Simulation summary

compound, space group, functional, small-sphere absorption in water over the 400–700 nm range [μm²/μm³], small-sphere absorption in water over the 700–1350 nm range [μm²/μm³]
BaGa2Mg3, C2/m, DFT-r2SCAN, 14, 5.7
Au2CuGaZn, P2_1/m, DFT-r2SCAN, 14, 2.8
Nb3Pt2Ti4, P-3m1, DFT-r2SCAN, 10, 2.4
CoNbRuZn, F-43m, DFT-r2SCAN, 7.1, 3.3
Nb3Pd2Ta3, C2/m, DFT-r2SCAN, 13, 3.5
GeSnSr2, P2_1/m, DFT-r2SCAN, 10, 5.2
BaLaZn4, Imm2, DFT-r2SCAN, 25, 5.1
N2O3Zr8, C2/m, DFT-r2SCAN, 15, 5.5